First-principles data

YPtP (space group P-6m2), (11-20) surface, 12.2 Å film / HSE / density of states within about 0.2 eV of the Fermi level 0.201 states/eV per atom
Zr4PtCu (space group P4/mmm), Al substituting for Pt, 1 in 4 / HSE03 / density of states within about 0.4 eV of the Fermi level 0.569 states/eV per atom
La2AgAs (space group Cmcm) / PET-MAD-S 1.6 (machine-learned potential) / formation energy -0.92 eV/atom
tantalum nickel phosphide (TaNi<sub>2</sub>P<sub>2</sub>), slab cut parallel to the (11-20) plane, about 15 Å thick (on the ordered crystal's own axes), with Ru for the outermost Ni / GGA-PBEsol / work function 4.72 eV
Sc2FeC2 (space group C2/m), Ni substituting for Fe, 1 in 6 / PBEsol+DMFT / largest lasting moment of a d shell in the paramagnet 0.590 μB / largest instantaneous moment of a d shell 1.804 μB
rock salt PbTe (space group Fm-3m), point defect V<sub>Pb</sub><sup>0</sup>, 32-atom cell / r²SCAN / mean outward shift of the defect site's first shell of neighbours 0.015 Å / largest shift of a host atom 0.041 Å
sodium lutetium selenide (NaLuSe<sub>2</sub>) (space group R-3m), (11-20) slab, 4.0 Å film / HSE / theoretical smallest direct gap 3.472 eV
La2Ir4RhGe3 (space group C222), Pt substituting for Ir (site 1 of 3), 1 in 12 / HSE (remark: doubtful: it includes the strain energy of another functional's geometry) / substitution energy -0.14 eV